First-principles data

- clean W(110), reaction Mo(NtBu)2(NMe2)2 → Mo(NtBu)(NMe2)2* + NtBu* (Mo(NtBu)2(NMe2)2 = bis(tert-butylimido)bis(dimethylamido)molybdenum) at a full inhibitor layer of butanethiol (bound by BuSH → C4H9S* + ½ H2; 6.1 per nm²), 1.48 nm² cell: r2SCAN+rVV10 (remark: not checked against measurements; a surface atom is drawn up, over an unknown barrier; the top may be a constrained point on the way into the layer) transition-state energy referenced to the reactants at infinite separation 9.34 eV, ΔE_TS = E_TS(with inhibitor) − E_TS(without inhibitor), best site on each surface 14.52 eV
- bare Ru(10-10), reaction MoOCl4 → MoCl4* + O*, 0.92 nm² cell: r2SCAN+rVV10 (remark: this method missed its lab check on barriers; a higher saddle may lie on the way; r2SCAN+rVV10's magnetism here may be an artefact) transition-state energy referenced to the reactants at infinite separation -5.82 eV
- non-crystalline HfO2 with 6.7 surface OH groups per square nanometer, reaction O-[C3H9Si]* + HfCp(OMe)3 → O-Hf(C5H5)(OMe)2* + [C3H9Si]OMe (HfCp(OMe)3 = (cyclopentadienyl)trimethoxohafnium) at a full inhibitor layer of (dimethylamino)trimethylsilane (bound by SiMe3(NMe2) + H* → SiC3H9* + C2H7N; 2.5 per nm²), 1.19 nm² cell: HSE06-D3(BJ)//r2SCAN+rVV10 (remark: not checked against measurements; from a constrained structure, not a true saddle; one patch of a glass that a learned potential made) transition-state energy referenced to the reactants at infinite separation 0.40 eV, activation barrier from the adsorbed state 1.39 eV
- bare TiN(100), reaction [C3H4F3S]* + MoCl5 → Cl* + [C3H4F3S]MoCl4 at a full inhibitor layer of CF3C2H4SH (bound by CF3C2H4SH → C3H4SF3* + ½ H2; 5.6 per nm²), 1.78 nm² cell: r2SCAN+rVV10 (remark: not checked against measurements; the top may be a constrained point on the way into the layer) transition-state energy referenced to the reactants at infinite separation 2.91 eV
- clean Cu(111), reaction [C4H3S]* + Ru(tmm)(CO)3 → [C4H3S]Ru(tmm)(CO)2* + CO (Ru(tmm)(CO)3 = tricarbonyl(trimethylenemethane)ruthenium) at a full inhibitor layer of thiophene (bound by thiophene → C4H3S* + ½ H2; 4.7 per nm²), 1.48 nm² cell: rev-vdW-DF2//r2SCAN+rVV10 (remark: not checked against measurements; a higher saddle may lie on the way; from a constrained structure, not a true saddle; other bonds change too; the constraint may raise the top) transition-state energy referenced to the reactants at infinite separation 1.88 eV, activation barrier from the adsorbed state 2.33 eV